Calculated properties

Q: What does r2SCAN meta-GGA give for ScMoN₂ (Pmm2) (fixed VMoN₂ cell)?
A: The density of states within about 0.2 eV of the Fermi energy is 0.594 states/eV per atom and the ⟨vF⟩ is 2.545 10⁵ m/s.

Q: What does WC give for RbNaRhF₆ (P312)?
A: The total magnetic moment per atom is 0.1 μB per atom.

Task: estimate the DFT (PBEsol) result for ordered Ta₀.₅Nb₀.₅Mo (Pmmm) (-1% (010) biaxial strain) (remark: without LO-TO splitting).
Answer: highest optical phonon frequency at Γ 264 cm-1

Task: estimate the GAM result for ordered PdS₀.₅Se₀.₅ (P-4m2).
Answer: atomic volume 22 Å³ per atom